compound; symmetry; case; functional; remark; result
Ba5Ta4O15; P-3m1; +3% biaxial strain in the (0001) plane, other dimensions held; r²SCAN; -; "energy relative to the unstrained structure 25.04 meV atom⁻¹; average in-plane normal stress (+ tensile, − compressive) 8.606 GPa"
MgLaCu2; Fm-3m; +2.4% biaxial strain in the (111) plane; DFT-LDA; doubtful; energy relative to the unstrained structure 2.484 meV atom⁻¹
Ba4Y3LuO10; Cm; -1% (010) biaxial strain; r²SCAN; -; "energy relative to the unstrained structure 1.748 meV atom⁻¹; average in-plane normal stress (+ tensile, − compressive) -1.545 GPa"
GeSi7; P3m1; -1.5% biaxial strain in the (10-10) plane; PET-OMAD-S (machine-learned potential); -; "energy relative to the unstrained structure 5.027 meV atom⁻¹; average in-plane normal stress (+ tensile, − compressive) -2.692 GPa"
ordered Cd0.5Zn0.5S; R3m; ε = -2.4% along [0001], all other strain components zero; GGA-PBEsol; -; "energy relative to the unstrained structure 5.456 meV atom⁻¹; σ_uniaxial (tensile > 0) -3.042 GPa"
wurtzite BP; -; +1.5% (10-10) biaxial strain; r²SCAN; -; "energy relative to the unstrained structure 7.192 meV atom⁻¹; average in-plane normal stress (+ tensile, − compressive) 6.598 GPa"
ordered Sn0.5Ge0.5Se2; C2/m; -1.5% (100) biaxial strain; PET-OMAD-S+D3(BJ) (machine-learned potential); -; "energy relative to the unstrained structure 3.119 meV atom⁻¹; average in-plane normal stress (+ tensile, − compressive) -1.575 GPa"
Be2PN3; Cmc21; ε = +1.5% along [001], all other strain components zero; r²SCAN; -; "energy relative to the unstrained structure 3.134 meV atom⁻¹; σ_uniaxial (tensile > 0) 8.456 GPa"
HP3-SiS2; -; -1.6% (110) biaxial strain; GGA-PBEsol; -; "energy relative to the unstrained structure 2.054 meV atom⁻¹; average in-plane normal stress (+ tensile, − compressive) -0.902 GPa"
In2AlN3; P3m1; uniaxial strain ∥ [0001]: -0.5%; r²SCAN; -; "energy relative to the unstrained structure 0.340 meV atom⁻¹; σ_uniaxial (tensile > 0) -1.416 GPa"
Cs2K2ZnP2; R-3m; +0.75% (11-20) biaxial strain; PET-MAD-S 1.6 (machine-learned potential); -; "energy relative to the unstrained structure 0.454 meV atom⁻¹; average in-plane normal stress (+ tensile, − compressive) 0.244 GPa"
GaBP2; P3m1; -1.5% (0001) biaxial strain; revTPSS; -; "energy relative to the unstrained structure 5.924 meV atom⁻¹; average in-plane normal stress (+ tensile, − compressive) -3.850 GPa"
SrHfO3; R-3; +1% (0001) biaxial strain; GGA-PBEsol; -; "energy relative to the unstrained structure 2.668 meV atom⁻¹; average in-plane normal stress (+ tensile, − compressive) 2.917 GPa"
ordered In0.25Al0.75P0.75Sb0.25; Pmm2; -1.5% (001) biaxial strain; GGA-PBEsol; -; "energy relative to the unstrained structure 3.688 meV atom⁻¹; average in-plane normal stress (+ tensile, − compressive) -1.624 GPa"
D019 WCo3; P63/mmc; -3% biaxial strain in the (10-10) plane; EAM (force field); -; "energy relative to the unstrained structure -47.18 meV atom⁻¹; average in-plane normal stress (+ tensile, − compressive) 3.303 GPa"
CsRb2MgBr5; Immm; +1.5% (100) biaxial strain; r²SCAN+D3(BJ); -; "energy relative to the unstrained structure 1.986 meV atom⁻¹; average in-plane normal stress (+ tensile, − compressive) 0.561 GPa"